## Zn-for-Si substitution near the interface of a-SiO$_{2}$ capping a-InGaZnO$_{4}$ (model 2), 1.6 Å into the amorphous SiO2 from interface 2, at a site bonded to 4 O
DFT-HSE06 results
remark: one site in one model; this method missed its lab check
A$_{iso}$(17O) of the atom with the highest spin population, q = +1: -49.6 MHz